{"compound": "C₇H₆N₄O₄", "space_group": "P-1", "method": "HSE", "calculated band gap Eg [eV]": 2.04}
{"compound": "SrYOsO6", "space_group": "P-31c", "method": "HSE", "calculated band gap Eg [eV]": 0.73}
{"compound": "RbSnVCl₆", "space_group": "P312", "method": "HSE", "calculated band gap Eg [eV]": 1.80}
{"compound": "MnTiTe₃", "space_group": "R-3", "method": "HSE", "calculated band gap Eg [eV]": 0.18}
{"compound": "MnP₄", "space_group": "Cc", "method": "HSE", "calculated band gap Eg [eV]": 1.72, "experiment": "MnP4 (monoclinic 8-layer (8L), C2/c): band gap = 0.28 eV (single crystal, thermal gap, twice the resistivity activation energy, resistivity vs temperature)"}
{"compound": "NiP₄O₁₂", "space_group": "C2/c", "method": "r²SCAN+U", "calculated band gap Eg [eV]": 0.89}
{"compound": "Ni7Pt3", "space_group": "C2/m", "method": "HSE", "calculated band gap Eg [eV]": 0.00}
{"compound": "Zr₂Cr₄Si₃C₃", "space_group": "C2/c", "method": "HSE", "calculated band gap Eg [eV]": 0.00}
{"compound": "MnPd₂F₈", "space_group": "C2/c", "method": "HSE", "calculated band gap Eg [eV]": 2.12}
{"compound": "La₂NbO₅", "space_group": "I4/m", "method": "HSE", "calculated band gap Eg [eV]": 2.48}
{"compound": "CsTmP4O12·6H2O", "space_group": "C2/c", "method": "r²SCAN", "remark": "4f levels left out", "calculated band gap Eg [eV]": 6.25}
{"compound": "Y₄Rh₉Ge₅", "space_group": "R-3m", "method": "r²SCAN", "calculated band gap Eg [eV]": 0.00}
{"compound": "C₂₄H₂₀Br₂N₂O₄", "space_group": "P-1", "method": "HSE", "calculated band gap Eg [eV]": 4.97}
{"compound": "Sr2LaCu3O6", "space_group": "P4/mmm", "method": "r²SCAN+U", "calculated band gap Eg [eV]": 1.06}
{"compound": "YTaGe", "space_group": "I4/mmm", "method": "r²SCAN", "calculated band gap Eg [eV]": 0.00}
{"compound": "Hf₃TiFe₈", "space_group": "R3m", "method": "HSE", "calculated band gap Eg [eV]": 0.00}
{"compound": "NdSmGeI2", "space_group": "P3m1", "method": "HSE", "remark": "4f levels left out", "calculated band gap Eg [eV]": 0.40}
{"compound": "TmMoO₄F", "space_group": "P2₁/c", "method": "HSE", "remark": "4f levels left out", "calculated band gap Eg [eV]": 5.23}
{"compound": "Mn₂PuO₆", "space_group": "Pnnm", "method": "HSE", "calculated band gap Eg [eV]": 1.27}
{"compound": "MoSe₂", "space_group": "P-6m2", "method": "HSE", "calculated band gap Eg [eV]": 1.49, "experiment": "MoSe2 (2H, P63/mmc): band gap = 1.1 eV (indirect, bulk)"}
{"compound": "KMgMnCl6", "space_group": "C2/c", "method": "HSE", "calculated band gap Eg [eV]": 1.78}
{"compound": "Nb₂FeB₂", "space_group": "Immm", "method": "r²SCAN", "calculated band gap Eg [eV]": 0.00}
{"compound": "C₁₆H₁₈FN", "space_group": "C2", "method": "HSE", "calculated band gap Eg [eV]": 3.47}
{"compound": "langbeinite-type Cs₂Mg₂W₃O₁₂", "method": "HSE", "calculated band gap Eg [eV]": 6.39}